amorphous HfO2 with 6.7 F per nm², C atom (bonded to 3 H and C; C-C 1.52 Å) of intact adsorbed Ru(EtCp)2, coverage 0.84 per nm² / PBEsol ΔSCF on r2SCAN+rVV10 geometries (remark: its lab check passed, but had no case like this; one small patch, and a learned potential made the glass; the surface is metastable, as it has a lower form) / C 1s core-level binding energy (CLBE, from the surface's pre-adsorption vacuum level, aligned to one measured peak) 289.98 eV
the product complex of the gas-phase ligand exchange SiHF3 + AlH3 → SiH2F2 + AlH2F, singlet / ωB97M-V//ωB97X-D3(BJ) (remark: not checked against measurements) / ΔH_298 with respect to the isolated reactants -80.5 kJ mol⁻¹
amorphous oxide of Ga and Zn in the atomic ratio 1:1, O atom (bonded to 2 Ga and 1 Zn; 2.84 Å from the defect) at interstitial H (charge -1; as H on metal; nearest metals Zn at 1.7 Å, Zn at 1.8 Å, Ga at 3.0 Å, Ga at 3.1 Å and Ga at 3.1 Å) / HSE06 on r2SCAN geometries (remark: such values missed their lab check; a learned potential made the glass; usually not the lowest form at this charge) / electric quadrupole coupling constant C_Q of the O-17 nucleus -5.37 MHz
InGaZnO₄ in the R3m structure with 11.1% Ta occupancy of the Ga positions (dopant density 1.4×10²¹ cm⁻³), crystal with separate Ga and Zn layers, neutral dopants in a periodic supercell, undoped r2SCAN lattice parameters, C_s site symmetry, without SOC / HSE06 on r2SCAN geometries (remark: not checked against measurements; another form is close in energy, and other methods may prefer it) / VBM shift upon doping, with host-core alignment -0.123 eV / band-unfolding weight of the VBM state 88 % / Ta share of the VB edge 0.2 % / CBM energy of the doped crystal relative to the pristine CBM, after alignment at the host cores -0.259 eV / retained spectral weight at the conduction band minimum (CBM) 99 % / Ta contribution to the conduction band minimum 1.1 %